DFT (PBEsol) predicts that the point defect As_N in aluminum nitride (AlN) (neutral) has an on-site force constant of As along the softest direction of 20.6 eV/Å², an on-site IFC of As (intermediate axis) of 21.4 eV/Å² and an on-site force constant of As along the stiffest direction of 21.4 eV/Å².
DFT (r2SCAN) gives the point defect As_Zn in zinc oxide (ZnO) (charge +3) an on-site force constant of As along the softest direction of 42.8 eV/Å², an on-site IFC of As (intermediate axis) of 44.9 eV/Å² and an on-site force constant of As along the stiffest direction of 44.9 eV/Å².
DFT (PBEsol) gives interstitial As in MgO (Fm-3m) (charge +3) an on-site force constant of As along the softest direction of 27.2 eV/Å², an on-site IFC of As (intermediate axis) of 27.2 eV/Å² and an on-site force constant of As along the stiffest direction of 38.6 eV/Å².
hybrid DFT (HSE06) predicts that the point defect As_O in c-indium oxide (charge +1, As relaxed off the site) has an on-site force constant of As along the softest direction of 9.8 eV/Å², an on-site IFC of As (intermediate axis) of 18.0 eV/Å² and an on-site force constant of As along the stiffest direction of 25.1 eV/Å².
DFT (r2SCAN) predicts that As on B's site in zinc-blende BP (F-43m) (charge +1, 1 unpaired electron) has an on-site force constant of As along the softest direction of 19.7 eV/Å², an on-site IFC of As (intermediate axis) of 19.7 eV/Å² and an on-site force constant of As along the stiffest direction of 20.2 eV/Å².
hybrid DFT (HSE06) gives As on B's site in BN (F-43m) (charge +1, 1 unpaired electron) (remark: from a small supercell, whose images affect the defect strongly) an on-site force constant of As along the softest direction of 34.2 eV/Å², an on-site IFC of As (intermediate axis) of 49.7 eV/Å² and an on-site force constant of As along the stiffest direction of 49.7 eV/Å².